Calculated properties

Calculations on a neutral Nb-on-Ti antisite in Ge3 Nb2 Ti3 [No. 193] (32-site supercell) with r²SCAN yield a density of states within about 0.4 eV of the Fermi energy of 0.687 states/eV per atom.
Calculations on Al3 Pd1 [No. 62] with r2SCAN+SOC yield a density of states within about 0.4 eV of the Fermi energy of 0.263 states/eV per atom.
With r²SCAN, we obtain for Ca5 Li1 Sn1 Zn5 [No. 44] a density of states within about 0.4 eV of the Fermi energy of 0.505 states/eV per atom and a highest phonon frequency at q = 0 for the cell used in the calculation of 277.5 cm⁻¹.
Calculations on Au2 Ca3 Sr4 [No. 12] with HSE06 yield a density of states within about 0.4 eV of the Fermi energy of 0.752 states/eV per atom.
Calculations on a Nb substitutional on Hf in Ca1 Hf1 Ir1 [No. 129] (site fraction 1/8) with r²SCAN yield a density of states within about 0.4 eV of the Fermi energy of 0.852 states/eV per atom.
With OFR2, we obtain for a Ti substitutional on Zr in Hf1 Ir6 Zr1 [No. 123] (site fraction 1/4) a density of states within about 0.4 eV of the Fermi energy of 0.750 states/eV per atom.
Calculations on a Zr substitutional on Ti in δ′-Ti2N (site fraction 1/20) with r²SCAN yield a density of states within about 0.4 eV of the Fermi energy of 0.459 states/eV per atom.
With HSE06, we obtain for TaNb2Mo2Si10 [Fmmm] a density of states within about 0.4 eV of the Fermi energy of 0.233 states/eV per atom.
Calculations on NbW2C3 [P-6m2] with HSE06 yield a density of states within about 0.4 eV of the Fermi energy of 0.290 states/eV per atom.
With PBEsol, we obtain for Al4 Pt3 Ti1 Y2 [No. 115] a density of states within about 0.4 eV of the Fermi energy of 0.691 states/eV per atom.
Calculations on P1 Pd1 Sr1 [No. 198] with r²SCAN yield a density of states within about 0.4 eV of the Fermi energy of 0.372 states/eV per atom.
With optB88-vdW, we obtain for neutral H in an interstitial position in Al6 Ge2 Pd1 [No. 157] (27-site supercell) a density of states within about 0.4 eV of the Fermi energy of 0.287 states/eV per atom.
With HSE06, we obtain for B2 Cr1 V1 [No. 38] a density of states within about 0.4 eV of the Fermi energy of 0.351 states/eV per atom.
Calculations on a Ga substitutional on Al in Al2 Y3 Zn1 [No. 123] (site fraction 1/8) with PBEsol yield a density of states within about 0.4 eV of the Fermi energy of 0.594 states/eV per atom.
Calculations on Al1 As2 In3 N2 [No. 6] with r²SCAN yield a density of states within about 0.4 eV of the Fermi energy of 0.057 states/eV per atom.
With PBEsol, we obtain for a neutral missing Sr atom in Ag5 Ga3 Sr2 [No. 115] (30-site supercell) a density of states within about 0.4 eV of the Fermi energy of 0.355 states/eV per atom.
With r²SCAN, we obtain for michenerite (PdBiTe) a density of states within about 0.4 eV of the Fermi energy of 0.416 states/eV per atom.
Calculations on a neutral Zr vacancy (site 1 of 2) in Zr6Pb2O [P4/mnc] (36-atom cell) with r²SCAN yield a density of states within about 0.4 eV of the Fermi energy of 0.733 states/eV per atom.
Calculations on C3 N4 Ti2 W5 [No. 156] with r²SCAN yield a density of states within about 0.4 eV of the Fermi energy of 0.356 states/eV per atom.
With HSE06, we obtain for a neutral missing Ir atom in Ir1 Pt1 Sc2 [No. 65] (32-site supercell) a density of states within about 0.4 eV of the Fermi energy of 0.378 states/eV per atom.
With HSEsol, we obtain for a neutral missing Al atom (next to 6 Al and 6 Ti) in Al2 C4 Nb1 Ti5 [No. 156] (48-site supercell) a density of states within about 0.4 eV of the Fermi energy of 0.308 states/eV per atom.
Calculations on HfZrNbN3 [P-6m2] with r²SCAN yield a density of states within about 0.4 eV of the Fermi energy of 0.226 states/eV per atom.
Calculations on a Cu substitutional on Ag (14-fold site) in Ag6 Sn2 Sr1 [No. 123] (site fraction 1/24) with r²SCAN yield a density of states within about 0.4 eV of the Fermi energy of 0.278 states/eV per atom.
Calculations on a Zn substitutional on Ni in H4 Na2 Ni1 [No. 139] (site fraction 1/9) with r2SCAN+rVV10 yield a density of states within about 0.4 eV of the Fermi energy of 0.145 states/eV per atom.